Calculated properties

Compound	Symmetry	System	Theory	Remark	Result
IrCu8	I4/mmm	neutral C interstitial, 27-atom cell	vdW-DF2	-	density of states within about 0.4 eV of the Fermi level 0.294 states/eV per atom
Ni3Ru7	P-6m2	Co_Ru (site 2 of 4), 14.3% Co substitution	HSE	doubtful: the cell isn't fully relaxed	density of states within about 0.4 eV of the Fermi level 0.578 states/eV per atom; spin polarisation near the Fermi level -13.25 %; net spin moment of the cell 6.382 μB; largest spin moment on one atom 2.225 μB
Pd4In3	R-3	Sn substituting for In, 1 in 12	BEEF-vdW	-	density of states within about 0.4 eV of the Fermi level 0.348 states/eV per atom
As3NbP3Ta5	P3m1	S_P (site 1 of 3), 1 of 9 replaced	r2SCAN+SOC	-	density of states within about 0.4 eV of the Fermi level 0.177 states/eV per atom
AuCu4La	F-43m	Cd_Au, 1 of 4 replaced	r²SCAN	-	density of states within about 0.4 eV of the Fermi level 0.429 states/eV per atom
Ni3Au2CuSn6	P-31m	-	r²SCAN	-	density of states within about 0.4 eV of the Fermi level 0.413 states/eV per atom
In3AlAsSb3	P3m1	-	DFT-LDA	-	density of states within about 0.4 eV of the Fermi level 0.072 states/eV per atom
Hf5Te4	I4/m	Ir_Hf (13-fold site), 1 of 15 replaced	HSE	-	density of states within about 0.4 eV of the Fermi level 0.461 states/eV per atom
PtRh2	Pnma	-	GGA-PBEsol	-	density of states within about 0.4 eV of the Fermi level 1.532 states/eV per atom
C5Hf2WZr2	R3m	Nb_Hf (site 2 of 2), 1 of 6 replaced	r²SCAN	doubtful: the cells may differ in a second way, such as a distortion that only some of them made, so their differences needn't come from the stated change	density of states within about 0.4 eV of the Fermi level 0.171 states/eV per atom
L12 titanium trialuminide	Pm-3m	-	rMS-RPBEl	-	density of states within about 0.4 eV of the Fermi level 0.543 states/eV per atom
Te6Zr5	P-3m1	-	OFR2	-	density of states within about 0.4 eV of the Fermi level 0.605 states/eV per atom
Zr5Ti4Ir4	I4/m	-	GGA-PBEsol	-	density of states within about 0.4 eV of the Fermi level 1.019 states/eV per atom
CrPd14V	P4/mmm	Vac_Pd⁰ (site 5 of 5), 32-atom supercell	HSE	-	density of states within about 0.4 eV of the Fermi level 0.599 states/eV per atom; spin polarisation near the Fermi level 41.80 %; largest spin moment on one atom 3.621 μB
LaFeSi3	I4mm	-	r²SCAN	-	density of states within about 0.4 eV of the Fermi level 0.450 states/eV per atom
Hf2NbS10Zr2	P-3m1	V_S⁰ (site 3 of 5), 45-atom supercell	r2SCAN+SOC	-	density of states within about 0.4 eV of the Fermi level 0.360 states/eV per atom
BaCaNi2Si2	P4mm	Au substituting for Ni, 1 in 8	r²SCAN	-	density of states within about 0.4 eV of the Fermi level 0.645 states/eV per atom
MoZn4Zr	F-43m	-	vdW-DF-cx	doubtful: the average over energy may be far from the value at the Fermi level itself, and can even change the other way	density of states within about 0.4 eV of the Fermi level 0.655 states/eV per atom
Al8Co2Fe	Immm	V_Co⁰, 33-atom supercell	r²SCAN	not the ground state	density of states within about 0.4 eV of the Fermi level 0.276 states/eV per atom; spin polarisation near the Fermi level 12.18 %; net spin moment of the cell 4.132 μB; largest spin moment on one atom 1.592 μB
BaIn6Zn	P4/mmm	Ba_i⁰, 32-atom supercell	HSE12s	-	density of states within about 0.4 eV of the Fermi level 0.295 states/eV per atom
Ta2CN	P-3m1	F substituting for N, 1 in 8	r²SCAN	-	density of states within about 0.4 eV of the Fermi level 0.403 states/eV per atom
VFe8	I4/mmm	-	r2SCAN-L	doubtful	density of states within about 0.4 eV of the Fermi level 0.675 states/eV per atom; spin polarisation near the Fermi level -7.13 %; largest spin moment on one atom 2.402 μB
IrO4Ru	I41md	-	HSE	-	density of states within about 0.4 eV of the Fermi level 0.326 states/eV per atom
ordered TaW0.5Mo0.5C2	P3m1	-	optB88-vdW	-	density of states within about 0.4 eV of the Fermi level 0.493 states/eV per atom
LaPd7	Fm-3m	-	BEEF-vdW	-	density of states within about 0.4 eV of the Fermi level 1.068 states/eV per atom
Co7P4	P-6m2	Co_P⁰ (9-fold site), 33-atom supercell	GGA-PBEsol	-	density of states within about 0.4 eV of the Fermi level 1.054 states/eV per atom; spin polarisation near the Fermi level -31.50 %; net spin moment of the cell 9.268 μB; largest spin moment on one atom 2.082 μB
Ge3Si5C6	Cm	-	GFN1-xTB (tight binding)	-	density of states within about 0.4 eV of the Fermi level 0.086 states/eV per atom
Sr2Rh3CuGa4	P-4m2	neutral H interstitial, 30-atom cell	vdW-DF3-opt1	-	density of states within about 0.4 eV of the Fermi level 0.511 states/eV per atom
Al2OSc6	Fm-3m	Se_O, 1 of 4 replaced	r²SCAN	-	density of states within about 0.4 eV of the Fermi level 0.970 states/eV per atom
SrAuP	Immm	-	HSE	doubtful	density of states within about 0.4 eV of the Fermi level 0.072 states/eV per atom
Hf2TaS3Te3	-	P substituting for Te (site 2 of 3) in a sheet, 1 in 9	r²SCAN	-	density of states within about 0.4 eV of the Fermi level 0.320 states/eV per atom
Ta3W2Mo3	R-3m	neutral W-on-Mo antisite, 32-atom cell	r2SCAN+SOC	-	density of states within about 0.4 eV of the Fermi level 0.529 states/eV per atom